Calculated properties

| Compound | Symmetry | System | Theory | Volume per atom [Å³/atom] |
|---|---|---|---|---|
| InSbSe3 | R3m, #160 | -0.75% biaxial strain in the (0001) plane | DFT-LDA | 24.6 |
| CdHgSe5Zn3 | Imm2, #44 | - | PET-MAD-S 1.6 (machine-learned potential) | 25.2 |